First-principles data

According to DFT-PBEsol, ScTiIn (Cmcm) has a magnetic moment per atom of 0.6 μB per atom.
At the BEEF-vdW level, Al₆MoWCo₄ (I4/mmm) shows a magnetic moment per atom of 0.1 μB per atom.
According to DFT (LDA), CoNiZn₂ (P4/mmm) has a magnetic moment per atom of 0.2 μB per atom.
At the DFT-PBEsol level, BaRhCoP₂ (I-4m2) (keeping the BaRhCoAs₂ lattice) shows a magnetic moment per atom of 0.1 μB per atom.